When the gas-phase abstraction Cu(Me-amd) + NH2 → Cu(CH3NC(CH2)NCH3) + NH3 (Me-amd: N,N'-dimethylacetamidinate) is calculated with transition-state theory with Eckart tunneling on ωB97M-V//ωB97X-D3(BJ) (remark: not checked against measurements; overstated, as the saddle lies below the reactants; the pair may be trapped as a complex), the log10 of the rate constant in cm³ molecule⁻¹ s⁻¹ (100 °C, high-pressure limit) is -14.5, the log10 of the rate constant in cm³ molecule⁻¹ s⁻¹ (200 °C, high-pressure limit) is -14.6, the log10 of the rate constant in cm³ molecule⁻¹ s⁻¹ (300 °C, high-pressure limit) is -14.6 and the log10 of the rate constant in cm³ molecule⁻¹ s⁻¹ (400 °C, high-pressure limit) is -14.6.

We ran DD-RSH-CAM on arsenic in an interstitial position (As_i) in cubic Ga3AlP4 (P-43m) (an ordered alloy) (remark: a lower state may be missing; a charge may not be stable; the guest may have taken a host atom's site; this method missed its lab check) and found that its transition level above valence band (+3/+1) is 0.03 eV and its transition level below conduction band (+3/+1) is 2.35 eV.